{"compound": "Y2SnTe4", "space_group": "R-3m, no. 166", "method": "r2SCAN+rVV10", "computed E_gap [eV]": 1.25}
{"compound": "YAg6Zn6", "space_group": "Immm, no. 71", "method": "r²SCAN", "computed E_gap [eV]": 0.00}
{"compound": "Al10Si2O19", "space_group": "Pm, no. 6", "method": "HSE", "computed E_gap [eV]": 5.79}
{"compound": "MgCd2As2", "space_group": "I41/acd, no. 142", "method": "HSE", "computed E_gap [eV]": 0.71}
{"compound": "K2CaSiS4", "space_group": "Pc, no. 7", "method": "HSE", "computed E_gap [eV]": 4.12}
{"compound": "K8Bi3Ta5O24", "space_group": "Pm-3m, no. 221", "method": "G0W0 with spin-orbit coupling", "computed E_gap [eV]": 2.62}
{"compound": "ScCu3Al2", "space_group": "P-3m1, no. 164", "method": "r²SCAN", "computed E_gap [eV]": 0.00}
{"compound": "SiB4As3", "space_group": "I-42m, no. 121", "method": "r²SCAN", "computed E_gap [eV]": 0.00}
{"compound": "SmOBr", "space_group": "P4/nmm, no. 129", "method": "HSE", "remark": "4f levels left out", "computed E_gap [eV]": 5.59}
{"compound": "CaBi2O4", "space_group": "R-3m, no. 166", "method": "HSE06+D3", "computed E_gap [eV]": 3.17}
{"compound": "MnPtO4", "space_group": "Fdd2, no. 43", "method": "r2SCAN+U", "computed E_gap [eV]": 0.36}
{"compound": "PbBiCuTeSe2", "space_group": "Pnma, no. 62", "method": "HSE", "computed E_gap [eV]": 0.81}
{"compound": "BaThO3", "space_group": "R3c, no. 161", "method": "HSE", "computed E_gap [eV]": 5.30}
{"compound": "MgSi2P2Cl2", "space_group": "R3m", "method": "HSE", "computed E_gap [eV]": 1.83}
{"compound": "Zn2Ni3O8", "space_group": "P4332, no. 212", "method": "r2SCAN+U", "computed E_gap [eV]": 1.05}
{"compound": "orthorhombic SiS2", "space_group": "Ibam", "method": "HSE", "computed E_gap [eV]": 3.84}